Calculated properties

According to PBEsol, a phosphorus dopant on a nitrogen site (P$_{N}$) (site 2 of 5) in Hf$_4$Ti$_3$C$_2$N$_5$ [R3m] (with 20% phosphorus) has an electronic DOS in a window of about ±0.4 eV centered on the Fermi energy of 0.326 states/eV per atom.
At the r²SCAN+D3(BJ)+SOC level, Sc$_3$As$_2$Te [P6$_3$/mmc] shows an electronic DOS in a window of about ±0.4 eV centered on the Fermi energy of 0.299 states/eV per atom.
According to TPSS, TaCu$_2$Zn$_3$ [P4/mmm] has an electronic DOS in a window of about ±0.4 eV centered on the Fermi energy of 0.341 states/eV per atom.
According to LDA, Ti$_3$TaAl$_8$ [Amm2] has an electronic DOS in a window of about ±0.4 eV centered on the Fermi energy of 0.453 states/eV per atom.